First-principles data

zinc substituting for aluminum near the interface of amorphous Al2O3 on amorphous In3GaZn2O8, within a-Al2O3, 0.3 Å beyond interface 1, first shell of 4 O by HISS (remark: one site in one model; the same calculation in HSE06 missed its lab check) → ε(0/-1) − E_VBM, a-In3GaZn2O8 1.44 eV